Calculated properties

| Formula | Symmetry | System | Theory | Result |
|---|---|---|---|---|
| (10-10) PdAuIn2 surface | P-3m1, no. 164 | film 14.5 angstroms in thickness | r2SCAN | workfunction 4.0 eV |
| Co2NiB | I-4, no. 82 | - | PET-OMat-S (machine-learned potential) | G_VRH 81.80 GPa; VRH Young's modulus 219.8 GPa; polycrystalline Poisson's ratio ν (Hill average) 0.344; polycrystalline longitudinal elastic wave velocity vl 6.391 km/s; vt (polycrystal) 3.120 km/s; Debye temperature from elastic wave velocities 496.9 K |